Simulation summary

Formula & Space group & Method & Remark & Result \\
\hline
Cu$_3$Al(021) grown on BaZrN$_2$(001) & - & r²SCAN+rVV10 & - & shortest interatomic distance across the interface 1.92 Å; interfacial dipole shift 3.74 eV \\
Na(110)/Lu$_2$WO$_6$(001) interface & - & r²SCAN+rVV10 with HSE06 band edges & this method failed a lab check: a barrier's change between two metals on one substrate & electron injection barrier 0.403 eV; hole injection barrier 4.34 eV \\
Li(110) on ζ-Fe2N-type W$_2$C(101) & - & r²SCAN+rVV10 & - & work of separation 2.57 J m-2; W$_{ad}$ (capped at 2γ_metal) 1.10 J m-2; θ$_c$ 0 deg; interfacial spacing d 1.65 Å \\
Ti$_2$AlN(0001) grown on In$_2$Si$_2$O$_7$(010) & - & r²SCAN+rVV10 & - & shortest interatomic distance across the interface 1.91 Å; interfacial dipole shift 1.58 eV \\
Sb(01-12)/GaTe monolayer contact & - & r²SCAN+rVV10 with HSE06 band edges & this method failed a lab check: a barrier's change between two contacts, against spectra & electron injection barrier 0.726 eV; hole injection barrier 1.40 eV \\
β-Al$_{0.25}$In$_{0.5}$Ga$_{1.25}$O$_3$/β-(In$_x$Ga$_{1-x}$)$_2$O$_3$ (x = 0.125), strained to β-In$_{0.25}$Ga$_{1.75}$O$_3$ (001) & - & a dielectric-dependent hybrid+SOC & - & CBM of β-In$_{0.25}$Ga$_{1.75}$O$_3$ relative to β-Al$_{0.25}$In$_{0.5}$Ga$_{1.25}$O$_3$ -0.0272 eV; calculated band gap E$_g$ of β-Al$_{0.25}$In$_{0.5}$Ga$_{1.25}$O$_3$ 4.63 eV; calculated band gap E$_g$ of β-In$_{0.25}$Ga$_{1.75}$O$_3$ 4.74 eV \\
tetragonal GeO$_2$(101) grown on Ba$_2$TiSi$_2$O$_8$(100) & - & r²SCAN+rVV10 & - & work of separation 1.15 J m-2; shortest interatomic distance across the interface 1.85 Å; interfacial dipole shift 2.45 eV \\
BaCu$_2$O$_2$(001) on top of cubic CdS(100) & - & r²SCAN+rVV10 with HSE06 band edges & - & VBM of BaCu$_2$O$_2$ relative to CdS 0.356 eV; CBM of BaCu$_2$O$_2$ relative to CdS 0.830 eV \\
Pt$_3$Si(110) grown on Cu(110), fit 3 & - & r²SCAN+rVV10 & - & work of separation 3.26 J m-2; shortest interatomic distance across the interface 2.30 Å; ΔΦ (Pt$_3$Si relative to Cu) 0.985 eV \\
F-43m InAs(110) on P63/mmc BaAgP(10-12) & - & r²SCAN+rVV10 with HSE06 band edges & - & VBM of InAs relative to BaAgP -0.421 eV; CBM of InAs relative to BaAgP -0.865 eV \\
CuAu(101) on SnO2(101) (rutile structure) & - & r²SCAN+rVV10 with HSE06 band edges & - & electron injection barrier 0.0334 eV \\
BaAg$_2$(011) grown on Au(111) & - & r²SCAN+rVV10 & - & work of separation 1.80 J m-2; shortest interatomic distance across the interface 2.75 Å; ΔΦ (BaAg$_2$ relative to Au) -2.93 eV \\
cubic ZnS(100) on top of SrO$_2$(001) & - & r²SCAN+rVV10 with HSE06 band edges & - & VBM of ZnS relative to SrO$_2$ 0.958 eV; CBM of ZnS relative to SrO$_2$ -0.343 eV \\
CoSi$_2$(110) grown on triclinic HfZrO$_4$(001) [baddeleyite (001)] & - & r²SCAN+rVV10 & this method failed a lab check: work of separation & work of separation 1.48 J m-2 \\
Sc$_5$O$_2$ & C2/c & r2SCAN meta-GGA & - & compression modulus 102 GPa \\
Au(100) grown on Rb$_2$PtS$_2$(011) & - & r²SCAN+rVV10 & this method failed a lab check: work of separation & work of separation 0.687 J m-2 \\
Pd(111) grown on Ba$_2$PCl(0001) & - & r²SCAN+rVV10 & - & shortest interatomic distance across the interface 2.37 Å; interfacial dipole shift 1.37 eV \\
Pm-3m ScAl3(111) on P63/mmc LiNbO2(0001) & - & r²SCAN+rVV10 & this method failed a lab check: work of separation & work of separation 0.825 J m-2 \\
ZnTe(110) grown on SiC(110) [F-43m] & - & r²SCAN+rVV10 & - & work of separation 1.29 J m-2; shortest interatomic distance across the interface 2.04 Å; interfacial dipole shift -0.367 eV \\
TaN(10-10) [P-6m2] grown on SrSe(100) & - & r²SCAN+rVV10 & - & shortest interatomic distance across the interface 2.89 Å; interfacial dipole shift 0.975 eV \\
TiN(001) on Sr-terminated orthorhombic perovskite-type SrZrO$_3$(010) & - & r²SCAN+rVV10 with HSE06 band edges & - & electron injection barrier 0.574 eV \\
Im-3m Nb(110) on P21/c ZrO2(110), fit 2 & - & r²SCAN+rVV10 & - & shortest interatomic distance across the interface 2.06 Å; interfacial dipole shift 1.92 eV \\
Ag(110) grown on YSF(10-10), fit 2 & - & r²SCAN+rVV10 & this method failed a lab check: work of separation & work of separation 0.525 J m-2 \\
In$_2$Si$_2$O$_7$(110) grown on FeAs$_2$(010) & - & r²SCAN+rVV10 & - & work of separation 0.485 J m-2; shortest interatomic distance across the interface 1.83 Å; interfacial dipole shift -0.0283 eV \\